DFT results

crystal & system & functional & remark & result \\
\hline
Si-terminated fluorite CoSi2(111) under a thin melt-quenched TaN layer & coverage 44 atoms/nm², average of 2 configurations, as-cut spacing of 0.77 Å between the top substrate layer and the next (Co) layer, 147 Å² surface cell & LAK + Boltzmann transport & the same calculation in r2SCAN missed its lab check on pure metals; a learned potential made the layer & diffusivity of surface scattering, 1 - p (0 if perfectly specular) 0.722; dρ/d(1/t) per surface in the thick-film limit 13.76 μΩ cm nm \\
D022 Al3Hf(112) with 7.8 O atoms per nm², deposited at random and annealed & average of 2 samples, 116 Å² surface supercell & PBEsol + Boltzmann transport & the same calculation in r2SCAN missed its lab check on pure metals & diffusivity of surface scattering, 1 - p (0 if perfectly specular) 0.925; ⟨Δρ·d⟩ per surface, average over current directions, thick film 24.44 μΩ cm nm; surface-scattering contribution to the resistivity–thickness product per surface, thick-film limit, current along [11-1] 29.52 μΩ cm nm; surface-scattering contribution to the resistivity–thickness product per surface, thick-film limit, current along [1-10] 19.36 μΩ cm nm \\